According to AM05, Ta3VFe4P4 (tantalum vanadium iron phosphide) [Pm, no. 6] (remark: doubtful: it includes the strain energy of another functional's geometry) has an alloy formation enthalpy from the Pnma parent compounds VFeP and TaFeP of 4.161 meV per atom.
At the r²SCAN level, the (010) surface plane of MoPtPd intermetallic [Imm2, no. 44] (thickness t = 9.8 Å) shows a DOS within ~0.2 eV of E_F of 0.893 states/eV per atom.
According to HSE, ordered Zr0.75Ti0.25N [I4/mmm, no. 139] has a theoretical bandgap of 0.00 eV.
At the r²SCAN level, YScTe3 [P21/m] shows an E_form of -1.55 eV atom⁻¹.
At the HSE12 level, an Ag-for-Cu substitution (Ag_Cu) (site 1 of 2) in Cu3Si (copper silicide) [Pmmn, no. 59] (sublattice concentration 1/24) shows a DOS within ~0.4 eV of E_F of 0.202 states/eV per atom.
At the TM level, a neutral vacancy on the S sublattice (V_S) (site 3 of 3) in BeLa3CrS7 (beryllium lanthanum chromium sulfide) [P63, no. 173] (24-atom supercell, elemental reference states) (remark: not the ground state; doubtful: it includes the strain energy of another functional's geometry) shows an E_form of 3.27 eV.
According to HSE, Pu(100) [Fddd, no. 70] (thickness t = 9.6 Å) has a DOS within ~0.2 eV of E_F of 0.962 states/eV per atom.
At the r2SCAN+D3(BJ) level, a neutral vacancy on the Ba sublattice (V_Ba) in Ba2Lu2O5 (barium lutetium oxide) [Ima2, no. 46] (36-atom supercell, elemental reference states) shows an E_form of 8.34 eV.